Computed values

Crystal	Space group	Method	Remark	Formation enthalpy [eV per atom]
CdKRbO2	I4mm	r2SCAN	-	-1.2
Pd2InMg4Sr	Immm	PBEsol	-	-0.4
In5P3AsSb	Cm	revTPSS	doubtful: it includes the strain energy of another functional's geometry	-0.1
YTa3Al8	R3m	MACE-MPA-0 (machine-learned potential)	-	-0.3
HfZr3Ru4Sb4	P-43m	LDA	-	-0.6
Hf4CN3	I4/mmm	r²SCAN+rVV10+SOC	-	-1.8
PdMoSe4	P21/c	HSE06	-	-0.3
Cd2Mg2S3Se	Amm2	vdW-DF3-opt2	doubtful: it includes the strain energy of another functional's geometry	-1.1
Zn5Hg3S7Se	P3m1	r²SCAN+SOC	-	-0.7
InRhTiMg	F-43m	HSE06	-	-0.5
CuNb11	Immm	SevenNet-0 (machine-learned potential)	-	0.0
In2Cu3Ag	P3m1	PBEsol	-	0.2
SnNiCu	P42/mmc	HSE06	-	-0.1
ZrCs2Br5I	I4mm	r2SCAN	-	-2.0
Ga2In2SSe3	R3m	rVV10	-	-0.5
Tl3KFr2Cl6	Amm2	PBEsol	-	-1.4